DFT results

a-As<sub>2</sub>Se<sub>3</sub>, reaction As-As + H2 → As-H + H-As of one molecule with one As-As bond, at one 2.54 Å bond picked for a low product, with the attacked As bonded to 2 Se and 1 As, and the leaving As to 2 Se and 1 As at angles of 84° and 114° to the bond, with the molecule beside it, before it reacts by r2SCAN+rVV10 (remark: a learned potential made the glass) → Bader charge on the attacked As atom 0.32 e, net Bader charge on the departing As 0.35 e, atoms-in-molecules (AIM) net charge of the molecule's attacking hydrogen -0.01 e, QTAIM charge of the transferred H atom -0.02 e